Simulation summary

According to DFT (PBEsol), TiMo2Ru3 (space group P4/mmm) has a ΔH_f of -0.12 eV atom⁻¹.
At the DFT (PBEsol) level, Y2ScCu (space group P4mm) shows a directionally averaged resistivity–mean free path product of 12.23 10⁻¹⁶ Ω m², a ρλ figure of merit for basal-plane transport of 9.734 10⁻¹⁶ Ω m², a ρλ along the c-axis of 25.17 10⁻¹⁶ Ω m², a polycrystalline Poisson's ratio ν (Hill average) of 0.296, a longitudinal wave velocity of the polycrystalline aggregate of 4.260 km s⁻¹ and a v_t (polycrystal) of 2.294 km s⁻¹.
At the MACE-MPA-0 (machine-learned potential) level, Ti3C (space group Immm) shows a ΔH_f of -0.46 eV atom⁻¹.
At the DFT (r2SCAN) level, NaMnSb (space group P4/nmm) (-1% [100] uniaxial strain) shows a magnetic moment of 0.00 Bohr magnetons per atom.
At the PET-MAD-S 1.6 (machine-learned potential) level, LuSc2InN4 (space group P4/mmm) shows a lowest optical phonon frequency at Γ (imaginary shown as negative) of 129.9 cm-1.
According to r2SCAN-L, HfSn2GeO8 (space group Pmmm) has a directional harmonic mean hole mass ⟨1/m_h*⟩⁻¹ of 1.862 m_0.
At the DFT (PBEsol) level, Na2SnGeCl6 (space group R3) (-1% uniaxial strain along [1-100]) shows an elastic strain energy of 0.092 meV atom⁻¹ and a σ_uniaxial (tensile > 0) of -0.109 GPa.
According to DFT (PBEsol), hexagonal La2O3 (space group P-3m1) (+2% [1-100] uniaxial strain) has an elastic strain energy of 1.727 meV atom⁻¹ and a σ_uniaxial (tensile > 0) of 1.758 GPa.
At the DFT (PBEsol) level, BaCaAgAu2 (space group I-4m2) shows an electron-phonon resistivity at 300 K of 18.2 uOhm cm.
According to HSEsol, HgGaAlSeTe3 (space group P1) has an electron effective mass m* of 0.16 m_0.
According to hybrid DFT (HSE06), LaCo2B2 (space group I4/mmm) (under 12 GPa) has a V/N of 12.1 Å3/atom.
According to DFT (r2SCAN), TaNiGe (space group Pnma) has a Θ_D (elastic) of 357.1 K.
At the DFT (r2SCAN) level, AcHgO6I (space group P312) (+1.5% biaxial strain in the (0001) plane) shows a calculated bandgap of 1.94 eV.
At the hybrid DFT (HSE06) level, Na2PtSe2 (space group Cmc21) (-1.2% [010] uniaxial strain) shows a calculated bandgap of 1.82 eV.
According to HSEsol, PbTa2O6 (space group C2/m) has a Θ_D (elastic) of 335.9 K.
At the DFT (PBEsol) level, BaHgIn3 (space group I-4m2) (remark: without LO-TO splitting) shows a highest phonon wavenumber at q = 0 (without LO–TO splitting) of 160 cm-1.
According to MACE-MPA-0+D3(BJ) (machine-learned potential), Ca4ZnO5 (space group I4) (+1.8% shear deformation between [001] and [110]) has an elastic strain energy of 0.913 meV atom⁻¹ and a σ_shear of 1.254 GPa.
According to B3PW91, MgGeP2O8 (space group C2/m) (uniaxial strain ∥ [001]: +2%, transverse dimensions constant) has a calculated lowest direct band-gap energy E_dir of 5.859 eV.
At the BEEF-vdW level, InGa6As7 (space group I-4m2) shows a V/N of 25.0 Å3/atom.
At the mBEEF level, Al4NAs3 (space group Amm2) ((001)-plane biaxial strain: +1%) shows an elastic strain energy of 1.451 meV atom⁻¹ and an average in-plane stress (tensile positive) of 1.272 GPa.
According to r2SCAN+rVV10, PtTe (space group R-3m) (uniaxial strain ∥ [1-100]: +2.4%, transverse dimensions constant) has a N(E) within ~0.2 eV of E_F of 0.444 states/eV per atom and a mean magnitude of the group velocity on the Fermi surface of 8.138 10⁵ m/s.
According to hybrid DFT (HSE06), MgBe2SeS2 (space group Cc) (+1.2% [001] uniaxial strain) (remark: without LO-TO splitting) has a highest phonon wavenumber at q = 0 (without LO–TO splitting) of 560 cm-1.
At the DFT (r2SCAN) level, Na2PbSnCl6 (space group R3) (-1% [0001] uniaxial strain) shows a lowest optical phonon frequency at Γ (imaginary shown as negative) of 53.01 cm-1, a mean electronic dielectric constant ε_∞ of 3.371, a mean long-wavelength refractive index of 1.836 and a linear birefringence (e-ray index minus o-ray index) of -0.011.
At the PET-MAD-S 1.6 (machine-learned potential) level, Ag3TaSe2Te2 (space group Cmm2) (remark: without LO-TO splitting) shows a highest phonon wavenumber at q = 0 (without LO–TO splitting) of 252 cm-1.